Calculations on the reaction Si-C + H2O → Si-OH + H-C of one molecule with one Si-C bond in hydrogenated amorphous silicon carbonitride (SiCN:H) with 39% H (modelled as Si36N22C28H54) (at one 1.85 Å bond picked as typical, with the attacked Si bonded to 1 H, 1 N and 2 C, and the leaving C to 1 H and 3 Si at angles of 106°, 110° and 116° to the bond) with transition-state theory on r2SCAN+rVV10 (remark: not checked against measurements; the glass is a bond-switching model; no tunnelling or back reaction) yield a log10 of the prefactor in s⁻¹ (including the zero-point term, 900 °C) of 12.5. Calculations on the reaction Si-O + H2 → Si-H + H-O of one molecule with one Si-O bond in SiOCN glass (H atomic fraction 11%, model stoichiometry Si₄₀O₄₀N₁₈C₁₀H₁₄) (a single typical 1.62 Å bond between the attacked Si (bound to 3 O, 1 N) and the leaving O (bound to 2 Si, bond angle 120°)) with transition-state theory on r2SCAN+rVV10 (remark: not checked against measurements; the glass is a bond-switching model; the attacked bond doesn't fully break; no tunnelling or back reaction) yield a log10 of the prefactor in s⁻¹ (including the zero-point term, 25 °C) of 10.2, a log10 of the rate constant in s⁻¹ (once the molecule is beside the bond, 400 °C) of -11.2, a log10 of the rate per bond in s⁻¹ (in equilibrium with the gas at 1 bar, 400 °C) of -14.9, a log10 of the prefactor in s⁻¹ (including the zero-point term, 400 °C) of 10.3, a log10 of the rate constant in s⁻¹ (once the molecule is beside the bond, 900 °C) of -2.1 and a log10 of the rate per bond in s⁻¹ (in equilibrium with the gas at 1 bar, 900 °C) of -5.8. With transition-state theory on r2SCAN+rVV10, we obtain for the reaction Si-CH3 + NH3 → Si-NH2 + CH4 of one molecule with one Si-CH3 bond in low-k organosilicate glass (SiCOH) with a 2:3 CH3:Si ratio (Si₂₇C₁₈O₄₅H₅₄ supercell) (at a typical Si–C linkage of 1.84 Å, target Si bonded to 3 O and 1 C, leaving C to 3 H and 1 Si, with Si–C–X angles of 109°, 110° and 113°) (remark: not checked against measurements; the glass is a bond-switching model; no tunnelling or back reaction) a log10 of the prefactor in s⁻¹ (including the zero-point term, 900 °C) of 11.8. With transition-state theory on r2SCAN+rVV10, we obtain for the reaction Ge-O + HF → Ge-F + H-O of one molecule with one Ge-O bond in GeO₂ (amorphous) (at one 1.76 Å bond picked as typical, with the attacked Ge bonded to O at 1.75, O at 1.76, O at 1.77 and O at 1.77 Å, and the leaving O to 2 Ge at an angle of 126° to the bond) (remark: not checked against measurements; a learned potential made the glass; the attacked bond doesn't fully break; no tunnelling or back reaction) a log10 of the prefactor in s⁻¹ (including the zero-point term, 900 °C) of 12.8. With transition-state theory on r2SCAN+rVV10, we obtain for the reaction Si-CH3 + H2O → Si-OH + CH4 of one molecule with one Si-CH3 bond in hydrogenated amorphous silicon-carbon alloy (a-SiC:H) with 42 at.% H (model composition Si₄₀C₄₄H₆₀) (one reaction site selected for a low transition state, bond length 1.85 Å, 4 C on the attacked Si, 3 H and 1 Si on the leaving C, angles to that bond at C of 105°, 111° and 116°) (remark: not checked against measurements; the glass is a bond-switching model; no tunnelling or back reaction) a log10 of the prefactor in s⁻¹ (including the zero-point term, 25 °C) of 14.0, a log10 of the rate constant in s⁻¹ (once the molecule is beside the bond, 400 °C) of -3.2, a log10 of the rate per bond in s⁻¹ (in equilibrium with the gas at 1 bar, 400 °C) of -6.6, a log10 of the prefactor in s⁻¹ (including the zero-point term, 400 °C) of 12.8, a log10 of the rate constant in s⁻¹ (once the molecule is beside the bond, 900 °C) of 3.3 and a log10 of the rate per bond in s⁻¹ (in equilibrium with the gas at 1 bar, 900 °C) of -1.4. Calculations on the reaction B-O + NH3 → B-NH2 + H-O of one molecule with one B-O bond in borosilicate glass (BSG) with 4 B atoms per 15 Si atoms (Si₃₀B₈O₇₂ cell) (for cleavage of one typical 1.36 Å bond between the B under attack (bound to 3 O) and the departing O (bound to 1 B and 1 Si, bond angle 143°)) with transition-state theory on r2SCAN+rVV10 (remark: not checked against measurements; the glass is a bond-switching model; no tunnelling or back reaction) yield a log10 of the prefactor in s⁻¹ (including the zero-point term, 25 °C) of 15.3, a log10 of the rate constant in s⁻¹ (once the molecule is beside the bond, 400 °C) of 2.3, a log10 of the rate per bond in s⁻¹ (in equilibrium with the gas at 1 bar, 400 °C) of -0.6, a log10 of the prefactor in s⁻¹ (including the zero-point term, 400 °C) of 14.0, a log10 of the rate constant in s⁻¹ (once the molecule is beside the bond, 900 °C) of 6.9 and a log10 of the rate per bond in s⁻¹ (in equilibrium with the gas at 1 bar, 900 °C) of 1.8. With transition-state theory on r2SCAN+rVV10, we obtain for the reaction Si-O + H2O → Si-OH + H-O of one molecule with one Si-O bond in HfSiO₄ (amorphous) (attack at Si with 4 O nearest neighbors, breaking a typical 1.61 Å bond to O, which has 1 Si and 2 Hf neighbors and bond angles of 96° and 159° with that bond) (remark: not checked against measurements; a learned potential made the glass; other bonds change too; includes the molecule's move from another atom, where it may react more easily; rough, as the saddle's unstable mode wasn't resolved; the attacked bond doesn't fully break; no tunnelling or back reaction) a log10 of the prefactor in s⁻¹ (including the zero-point term, 25 °C) of 13.2, a log10 of the prefactor in s⁻¹ (including the zero-point term, 400 °C) of 12.9 and a log10 of the prefactor in s⁻¹ (including the zero-point term, 900 °C) of 12.9. Calculations on the reaction Si-O + HCl → Si-Cl + H-O of one molecule with one Si-O bond in Si₂N₂O (amorphous) (a single typical 1.6 Å bond between the attacked Si (bound to 3 O, 1 N) and the leaving O (bound to 2 Si, bond angle 145°)) with transition-state theory on r2SCAN+rVV10 (remark: not checked against measurements; a learned potential made the glass; other bonds change too; the attacked bond doesn't fully break; no tunnelling or back reaction) yield a log10 of the prefactor in s⁻¹ (including the zero-point term, 25 °C) of 12.1, a log10 of the rate constant in s⁻¹ (once the molecule is beside the bond, 400 °C) of 3.4, a log10 of the rate per bond in s⁻¹ (in equilibrium with the gas at 1 bar, 400 °C) of -20.3, a log10 of the prefactor in s⁻¹ (including the zero-point term, 400 °C) of 12.7, a log10 of the rate constant in s⁻¹ (once the molecule is beside the bond, 900 °C) of 7.6 and a log10 of the rate per bond in s⁻¹ (in equilibrium with the gas at 1 bar, 900 °C) of -9.4. Calculations on the reaction Si-Si + HF → Si-F + H-Si of one molecule with one Si-Si bond in non-crystalline SiOₓ of composition x = 1.75 (Si₄₀O₇₀ cell) (at a 2.38 Å bond chosen as representative, where the Si under attack is bound to 3 O and 1 Si and the departing Si to 3 O and 1 Si, the latter's back bonds at 109°, 110° and 117° to the bond) with transition-state theory on r2SCAN+rVV10 (remark: not checked against measurements; the glass is a bond-switching model; other bonds change too; no tunnelling or back reaction) yield a log10 of the prefactor in s⁻¹ (including the zero-point term, 900 °C) of 12.2. With transition-state theory on r2SCAN+rVV10, we obtain for the reaction Si-O + NH3 → Si-NH2 + H-O of one molecule with one Si-O bond in hydrogen-free silicon oxycarbide glass with 9 atomic percent carbon (simulated as Si₄₂C₁₀O₆₄) (for cleavage of one 1.68 Å bond chosen for its low transition- and final-state energies, with attack on Si bound to 3 O and 1 C, the leaving O bridging 2 Si at 125°) (remark: not checked against measurements; the glass is a bond-switching model; no tunnelling or back reaction) a log10 of the prefactor in s⁻¹ (including the zero-point term, 25 °C) of 13.4, a log10 of the rate constant in s⁻¹ (once the molecule is beside the bond, 400 °C) of 9.0, a log10 of the rate per bond in s⁻¹ (in equilibrium with the gas at 1 bar, 400 °C) of 6.9, a log10 of the prefactor in s⁻¹ (including the zero-point term, 400 °C) of 12.9, a log10 of the rate constant in s⁻¹ (once the molecule is beside the bond, 900 °C) of 10.5 and a log10 of the rate per bond in s⁻¹ (in equilibrium with the gas at 1 bar, 900 °C) of 6.2. With transition-state theory on r2SCAN+rVV10, we obtain for the reaction Si-H + H2 → Si-H + H2 of one molecule with one Si-H bond in a-SiN:H with 20 at.% H (Si₄₄N₆₂H₂₆ model) (cleavage of one typical 1.48 Å bond between the attacked Si (bonded to 1 H, 3 N) and H (bonded to 1 Si)) (remark: not checked against measurements; the glass is a bond-switching model; other bonds change too; no tunnelling or back reaction) a log10 of the prefactor in s⁻¹ (including the zero-point term, 900 °C) of 11.8. With transition-state theory on r2SCAN+rVV10, we obtain for the reaction P-O + NH3 → P-NH2 + H-O of one molecule with one P-O bond in Si₂₈B₆P₄O₇₅ glass (a borophosphosilicate with Si, B and P in the atomic proportions 14:3:2) (attack at P with 4 O nearest neighbors, breaking a typical 1.58 Å bond to O, which has 1 B and 1 P as neighbors and a bond angle of 140°) (remark: not checked against measurements; the glass is a bond-switching model; other bonds change too; includes the molecule's move from another atom, where it may react more easily; rough, as the saddle's unstable mode wasn't resolved; no tunnelling or back reaction) a log10 of the prefactor in s⁻¹ (including the zero-point term, 25 °C) of 13.7, a log10 of the rate constant in s⁻¹ (once the molecule is beside the bond, 400 °C) of -4.8, a log10 of the prefactor in s⁻¹ (including the zero-point term, 400 °C) of 13.3, a log10 of the rate constant in s⁻¹ (once the molecule is beside the bond, 900 °C) of 2.7 and a log10 of the prefactor in s⁻¹ (including the zero-point term, 900 °C) of 13.1. Calculations on the reaction As-As + H2O → As-OH + H-As of one molecule with one As-As bond in As₂Se₃ (amorphous) (at one 2.57 Å bond picked for a low transition state and for a low product, with the attacked As bonded to 2 Se and 1 As, and the leaving As to 2 Se and 1 As at angles of 97° and 98° to the bond) with transition-state theory on r2SCAN+rVV10 (remark: not checked against measurements; a learned potential made the glass; a higher saddle may lie on the way; no tunnelling or back reaction) yield a log10 of the prefactor in s⁻¹ (including the zero-point term, 900 °C) of 12.2. With transition-state theory on r2SCAN+rVV10, we obtain for the reaction Si-O + HCl → Si-Cl + H-O of one molecule with one Si-O bond in methyl-terminated OSG (SiCOH) with Me/Si ≈ 0.33 (Si₃₀C₁₀O₅₅H₃₀ cell) (a single typical 1.63 Å bond between the attacked Si (bound to 3 O, 1 C) and the leaving O (bound to 2 Si, bond angle 144°)) (remark: not checked against measurements; the glass is a bond-switching model; the highest of 2 saddles; no tunnelling or back reaction) a log10 of the prefactor in s⁻¹ (including the zero-point term, 900 °C) of 12.5. Calculations on the reaction Si-N + NH3 → Si-NH2 + H-N of one molecule with one Si-N bond in SiBCN glass (H atomic fraction 8%, model stoichiometry Si₂₈B₂₄N₅₄C₈H₁₀) (one 1.71 Å bond picked for low TS energy and forming Si–N–Si angles of 112° and 114°, with 2 N and 1 C on the attacked Si and 3 Si on the leaving N) with transition-state theory on r2SCAN+rVV10 (remark: not checked against measurements; the glass is a bond-switching model; the attacked bond doesn't fully break; no tunnelling or back reaction) yield a log10 of the prefactor in s⁻¹ (including the zero-point term, 25 °C) of 15.2, a log10 of the prefactor in s⁻¹ (including the zero-point term, 400 °C) of 14.2 and a log10 of the prefactor in s⁻¹ (including the zero-point term, 900 °C) of 13.9. With transition-state theory on r2SCAN+rVV10, we obtain for the reaction Si-C + HF → Si-F + H-C of one molecule with one Si-C bond in hybrid organosilica glass (SiCOH) with CH₂ substituted for one in four bridging oxygens (simulation cell Si₃₂C₁₆O₄₈H₃₂) (attack on Si bonded to 2 O and 2 C, cleaving one 1.87 Å bond to C that carries 2 H and 2 Si, at 107°, 111° and 116° to that bond, site chosen for low product energy) (remark: not checked against measurements; the glass is a bond-switching model; no tunnelling or back reaction) a log10 of the prefactor in s⁻¹ (including the zero-point term, 25 °C) of 13.9, a log10 of the rate constant in s⁻¹ (once the molecule is beside the bond, 400 °C) of -0.2, a log10 of the rate per bond in s⁻¹ (in equilibrium with the gas at 1 bar, 400 °C) of -3.2, a log10 of the prefactor in s⁻¹ (including the zero-point term, 400 °C) of 12.9, a log10 of the rate constant in s⁻¹ (once the molecule is beside the bond, 900 °C) of 5.1 and a log10 of the rate per bond in s⁻¹ (in equilibrium with the gas at 1 bar, 900 °C) of 0.7. With transition-state theory on r2SCAN+rVV10, we obtain for the reaction Si-O + HF → Si-F + H-O of one molecule with one Si-O bond in fluorosilicate glass (SiOF) with 7 atomic percent fluorine (model composition Si₃₆F₈O₆₈) (scission of one 1.63 Å bond chosen for its low-energy product, with 4 O around the attacked silicon and 2 Si subtending 123° at the leaving oxygen) (remark: not checked against measurements; the glass is a bond-switching model; no tunnelling or back reaction) a log10 of the prefactor in s⁻¹ (including the zero-point term, 25 °C) of 13.5, a log10 of the rate constant in s⁻¹ (once the molecule is beside the bond, 400 °C) of 3.9, a log10 of the rate per bond in s⁻¹ (in equilibrium with the gas at 1 bar, 400 °C) of 0.1, a log10 of the prefactor in s⁻¹ (including the zero-point term, 400 °C) of 12.7, a log10 of the rate constant in s⁻¹ (once the molecule is beside the bond, 900 °C) of 7.4 and a log10 of the rate per bond in s⁻¹ (in equilibrium with the gas at 1 bar, 900 °C) of 2.5. Calculations on the reaction Si-N + NH3 → Si-NH2 + H-N of one molecule with one Si-N bond in a-SiCN:H with 21 at.% H (modeled as Si₄₆N₃₂C₂₆H₂₈) (one typical 1.81 Å Si–N bond, bonded neighbours: 3 N and 1 C for the target Si, 3 Si for the outgoing N, whose back-bonds lie at 113° and 121° to the bond) with transition-state theory on r2SCAN+rVV10 (remark: not checked against measurements; the glass is a bond-switching model; other bonds change too; rough, as the saddle's unstable mode wasn't resolved; the search may have missed a lower form; no tunnelling or back reaction) yield a log10 of the prefactor in s⁻¹ (including the zero-point term, 25 °C) of 12.6, a log10 of the prefactor in s⁻¹ (including the zero-point term, 400 °C) of 12.3 and a log10 of the prefactor in s⁻¹ (including the zero-point term, 900 °C) of 12.2. With transition-state theory on r2SCAN+rVV10, we obtain for the reaction Zn-O + H2O → Zn-OH + H-O of one molecule with one Zn-O bond in InGaZnO₄ (amorphous) (one site chosen for a low-lying TS, bond length 1.97 Å, attacked Zn neighbors: 4 O, leaving O neighbors: 2 Zn + 2 In, angles to the bond: 84°, 113°, 166°) (remark: not checked against measurements; a learned potential made the glass; other bonds change too; includes the molecule's move from another atom, where it may react more easily; the attacked bond doesn't fully break; no tunnelling or back reaction) a log10 of the prefactor in s⁻¹ (including the zero-point term, 25 °C) of 14.0, a log10 of the prefactor in s⁻¹ (including the zero-point term, 400 °C) of 13.3 and a log10 of the prefactor in s⁻¹ (including the zero-point term, 900 °C) of 13.1. With transition-state theory on r2SCAN+rVV10, we obtain for the reaction Si-N + HF → Si-F + H-N of one molecule with one Si-N bond in silicon-rich hydrogenated amorphous silicon nitride (SiN:H) with 13% H (modelled as Si52N56H16) (at one 1.71 Å bond picked as typical, with the attacked Si bonded to 1 H and 3 N, and the leaving N to 3 Si at angles of 115° and 118° to the bond) (remark: not checked against measurements; the glass is a bond-switching model; rough, as the saddle's unstable mode wasn't resolved; the attacked bond doesn't fully break; no tunnelling or back reaction) a log10 of the prefactor in s⁻¹ (including the zero-point term, 900 °C) of 12.3. With transition-state theory on r2SCAN+rVV10, we obtain for the reaction Si-O + NH3 → Si-NH2 + H-O of one molecule with one Si-O bond in amorphous carbon-doped silicon oxide (SiCOH) with a methyl/Si molar ratio of unity (represented by Si₂₂C₂₂O₃₃H₆₆) (a single typical 1.63 Å bond between the attacked Si (bound to 3 O, 1 C) and the leaving O (bound to 2 Si, bond angle 133°)) (remark: not checked against measurements; the glass is a bond-switching model; no tunnelling or back reaction) a log10 of the prefactor in s⁻¹ (including the zero-point term, 900 °C) of 11.2. Calculations on the reaction Si-O + H2 → Si-H + H-O of one molecule with one Si-O bond in amorphous SiO2 (at one 1.63 Å bond picked as typical, with the attacked Si bonded to 4 O, and the leaving O to 2 Si at an angle of 128° to the bond) with transition-state theory on r2SCAN+rVV10 (remark: not checked against measurements; a learned potential made the glass; no tunnelling or back reaction) yield a log10 of the prefactor in s⁻¹ (including the zero-point term, 25 °C) of 9.0, a log10 of the rate constant in s⁻¹ (once the molecule is beside the bond, 400 °C) of -10.8, a log10 of the rate per bond in s⁻¹ (in equilibrium with the gas at 1 bar, 400 °C) of -12.8, a log10 of the prefactor in s⁻¹ (including the zero-point term, 400 °C) of 9.0, a log10 of the rate constant in s⁻¹ (once the molecule is beside the bond, 900 °C) of -2.5 and a log10 of the rate per bond in s⁻¹ (in equilibrium with the gas at 1 bar, 900 °C) of -4.6. Calculations on the reaction Si-OH + HCl → Si-Cl + H2O of one molecule with one Si-OH bond in amorphous SiO₂ network averaging 1/6 OH group per Si atom (model stoichiometry Si₃₆O₇₅H₆) (attack at Si with 4 O nearest neighbors, breaking a typical 1.62 Å bond to O, which has 1 H and 1 Si as neighbors and a bond angle of 114°) with transition-state theory on r2SCAN+rVV10 (remark: not checked against measurements; the glass is a bond-switching model; the highest of 2 saddles; no tunnelling or back reaction) yield a log10 of the prefactor in s⁻¹ (including the zero-point term, 900 °C) of 12.0. Calculations on the reaction Si-O + H2O → Si-OH + H-O of one molecule with one Si-O bond in non-crystalline SiOₓ of composition x = 1.5 (Si₄₄O₆₆ cell) (one typical bond, r = 1.6 Å, θ(Si–O–Si) = 156°, nearest neighbors of attacked Si: 4 O, of leaving O: 2 Si) with transition-state theory on r2SCAN+rVV10 (remark: not checked against measurements; the glass is a bond-switching model; the attacked bond doesn't fully break; a higher saddle may lie on the way; no tunnelling or back reaction) yield a log10 of the prefactor in s⁻¹ (including the zero-point term, 900 °C) of 13.5.